Simulation summary

CaY2Cu2AgIn3 (Amm2); r2SCAN; shear modulus: 36.6 GPa; Young's modulus: 93.7 GPa; Poisson ratio: 0.28; density: 6.68 g/cm³; hydrostatic bulk modulus: 70.9 GPa; universal anisotropy index: 1.3
Sc4PdPt2 (R-3m); r2SCAN; states at Fermi level with spin-orbit coupling: 0.49 per eV per atom